At the PBEsol+D3(BJ) level, NaCu₂LaSb₂ in P3̄m1 (remark: doubtful: it includes the strain energy of another functional's geometry) shows a formation enthalpy of -0.50 eV per atom.

According to PBEsol, Zr₃TiSb₂As₂ in P6̄m2 (P3m1 atomic arrangement with 15% mixed pairs) (remark: doubtful: a label or description may not fit the structure that was computed) has a formation enthalpy of -0.98 eV per atom.